First-principles data

At the r2SCAN with HSE06 band edges level, the In₂AsP(001)/CoSi₂ interface (remark: this method failed a lab check: a barrier's change between two contacts on one III–V crystal; this method failed a lab check: a barrier's change between two nitrides or other such compounds on Si or Ge) shows an E_c − E_F at the interface of 0.0645 eV and an E_F − E_v at the interface of 0.686 eV.
At the HSE06 + spin-orbit coupling level, the ZnSe/In₀.₁₂₅Al₀.₂₅Ga₀.₆₂₅As interface on Ge(110) shows a valence band offset (ZnSe relative to In₀.₁₂₅Al₀.₂₅Ga₀.₆₂₅As) of -0.905 eV, a computed energy gap of ZnSe of 2.32 eV and a computed energy gap of In₀.₁₂₅Al₀.₂₅Ga₀.₆₂₅As of 1.50 eV.
According to r2SCAN+rVV10 with HSE06 band edges, BeSe(110) (F-43m) deposited on Bi₂Se₃(0001) (R-3m) has a valence band offset (BeSe relative to Bi₂Se₃) of -0.515 eV and a conduction band offset (BeSe relative to Bi₂Se₃) of 2.60 eV.
According to r2SCAN+rVV10 with HSE06 band edges, Fm-3m Mg2Si(110) on I-42d CuGaS2(110) has a valence band offset (Mg₂Si relative to CuGaS₂) of 1.15 eV and a conduction band offset (Mg₂Si relative to CuGaS₂) of -0.497 eV.
According to r2SCAN+rVV10 with HSE06 band edges, Hf₂N₂S(0001) (P-3m1) deposited on InSe(0001) (R3m) has a valence band offset (Hf₂N₂S relative to InSe) of -0.379 eV and a conduction band offset (Hf₂N₂S relative to InSe) of 0.247 eV.
At the r2SCAN+rVV10 level, Pmc21 AlInN2(010) [wurtzite (10-10)] on C2/c SnNb2O6(100) shows an interfacial work of separation of 0.956 J m-2, a minimum interfacial distance of 2.21 Å and an interfacial dipole of 0.0851 eV.
At the r2SCAN+rVV10 level, Fm-3m Ac(111) on R-3c AlF3(01-12), fit 3 (remark: this method failed a lab check: work of separation) shows an interfacial work of separation of 1.17 J m-2.
According to r²SCAN, Rh3Ir5 (P4/mmm) has a mean atomic volume of 14 Å³/atom.
At the r2SCAN+rVV10 level, Mg(0001) on a Ti-terminated Ti₂AlN(0001) (211 MAX structure) substrate shows an interfacial work of separation of 2.67 J m-2, a work of adhesion W_ad (at most 2γ_metal) of 1.33 J m-2, an equilibrium contact angle of 0 deg and an interlayer distance at the interface of 2.56 Å.
According to a dielectric-dependent hybrid + spin-orbit coupling, the β-Al₁.₂₅Ga₀.₇₅O₃/β-AlGaO₃ interface on β-AlGaO₃(−201) has a conduction band offset (β-AlGaO₃ relative to β-Al₁.₂₅Ga₀.₇₅O₃) of -0.213 eV, a computed energy gap of β-Al₁.₂₅Ga₀.₇₅O₃ of 6.65 eV and a computed energy gap of β-AlGaO₃ of 6.33 eV.
According to r²SCAN, a LaMg electrode on Al₂O₃ (remark: a learned potential made the glass) has a separated-electrode WF of 2.83 eV.
At the r2SCAN+rVV10 with HSE06 band edges level, Mg₂V₂O₇(001) (P-1) with a Co₂Si(100) (Pnma) overlayer (remark: this method failed a lab check: a barrier's change between two metals on one substrate) shows an E_c − E_F at the interface of 0.536 eV and an E_F − E_v at the interface of 3.69 eV.
According to r2SCAN+rVV10 with HSE06 band edges, MgAl₂O₄(100) (Fd-3m) deposited on InGaN₂(100) (Pmc2₁) [wurtzite (11-20)] has a valence band offset (MgAl₂O₄ relative to InGaN₂) of -2.56 eV and a conduction band offset (MgAl₂O₄ relative to InGaN₂) of 3.11 eV.
According to r2SCAN+rVV10 with HSE06 band edges, Fm-3m Ag(110) on C2/c ZrMo2O8(001) (remark: this method failed a lab check: a barrier's change between two metals on one substrate) has an E_c − E_F at the interface of 0.487 eV and an E_F − E_v at the interface of 3.84 eV.
According to r²SCAN, the iron cobalt boride FeCoB₂ (P2₁/m, monoclinic) has a mean atomic volume of 8 Å³/atom.
According to r2SCAN+rVV10 with HSE06 band edges, Fm-3m CaO(100) on P63mc AlN(10-10) has a valence band offset (CaO relative to AlN) of -0.951 eV and a conduction band offset (CaO relative to AlN) of -1.28 eV.